Computed values

crystal  symmetry  case  functional  result
thallium(III) phosphate (TlPO4)  Pnma  (0 2 1) surface  G₀W₀@r2SCAN, with the vacuum from r2SCAN  ionisation energy by G0W0 9.05 eV; electron affinity by G0W0 5.61 eV
(0 0 1) Tl(AsF6)F2 surface  P1  -  band alignment in G0W0 (on r2SCAN's bands)  ionisation energy by G0W0 13.37 eV; electron affinity by G0W0 at the most stable face 7.67 eV
(0001) LiTiON surface  P-3m1  -  band alignment in G0W0 (on r2SCAN's bands)  ionisation energy by G0W0 5.58 eV; electron affinity by G0W0 at the most stable face 3.22 eV
indium antimonate (InSbO4)  I4_1md  (1 0 0) surface  band alignment in G0W0 (on r2SCAN's bands)  ionisation energy by G0W0 9.24 eV; electron affinity by G0W0 at the most stable face 6.54 eV